r²SCAN run on TiAl (P4/mmm), one S atom captured by the Ti monovacancy, S coordinated by 4 Ti and 8 Al (remark: run without spin, though r2SCAN would give the crystal moments) finished: closest S-Ti contact = 2.49 angstrom, closest S-Al contact = 2.94 angstrom, off-centre distance of sulfur from the closest ideal titanium site (vacated) = 0.00 angstrom